DFT results

Within BEEF-vdW, NbCoGa5 (P4/mmm) is found to have a magnetic moment per atom of 0.00 μ_B/atom.
Within the study of a defect (r²SCAN+rVV10, against HSE06's band edges), interstitial H in RbGeI3 (P212121) is found to have a defect formation energy (DFE) with E_F at the center of the band gap, under defect-favoring growth conditions of 1.40 eV.